[HSE06 ΔSCF on r2SCAN geometries] amorphous InGaZnO4 (a-InGaZnO4), O atom (neighbours Ga at 1.84 Å (which has 4 O), Zn at 1.99 Å (4 O), In at 2.16 Å (5 O); 2.35 Å from the defect) at an O vacancy holding one H (charge +1; as H on metal; the missing O was bonded to 1 In, 1 Ga and 2 Zn; nearest metals Zn at 2.1 Å, Ga at 2.1 Å, In at 2.1 Å, Zn at 2.3 Å and Zn at 3.3 Å) (remark: not checked against measurements; a learned potential made the glass; without the cell's charged background, about 0.2 eV higher per unit of positive charge): core-level O 1s binding-energy shift (relative to its element's mean in the defect-free film) = 0.09 eV